Calculated properties

When an ordered monolayer of the carboxylic acid C13H26O2 (R-COOH → RCOO* + ½ H2, R = dodecyl) on bare Cu(100) surface (4.51 molecules per nm², 2 per cell) is calculated with optB88-vdW on rev-vdW-DF2 geometries (remark: not checked against measurements; noisy by about 0.05 eV), the bare-substrate work function is 4.85 eV.